monoclinic HfO2 [P21/c], nitrogen-zirconium pair (N_{O}–Zr_{Hf}), charge -1, on the O site with 4 Hf at 2.14 to 2.25 Å, atom: Hf with 6 O at 2.06 to 2.26 Å and 1 N at 2.12 Å, 2.1 Å from the defect; HSE06 ΔSCF on r2SCAN geometries (remark: such values missed their lab check, which had only other elements; the frozen core may make Hf's shifts 10 to 20% too large); Hf 4f core-level shift relative to the perfect crystal: -0.66 eV
orthorhombic Hf0.5Zr0.5O2(100) film on an amorphous SiO2 substrate, Hf atom (bonded to 6 O at 1.94 to 2.56 Å; 2.5 Å from the defect's centre; 1.3 Å into the orthorhombic Hf0.5Zr0.5O2 from the interface) at an O vacancy (charge 0; 3.0 Å into the orthorhombic Hf0.5Zr0.5O2 from the interface) in a stack; r2SCAN ΔSCF on HSE06 geometries (remark: atoms' shifts narrowly missed their lab check; one small model of the interface; the alloy is an ordered stand-in; the frozen core made Hf's shifts 21% too large in test molecules); Hf 4f core-level shift (CLS) referenced to the same atom in the defect-free cell: -0.66 eV